Simulation summary

Within PET-OMat-S (machine-learned potential), Pd₂Si (palladium silicide) (Fm-3m, no. 225) ((001) biaxial strain, ε = +1.5%) is found to have a frequency of the lowest Γ-point optical mode (negative values denote imaginary frequencies) of 171.0 cm⁻¹.

Within DFT (LDA), KCo₂Zn₉ (P6/mmm, no. 191) is found to have a N(E) within ~0.4 eV of EF of 0.524 states/eV per atom.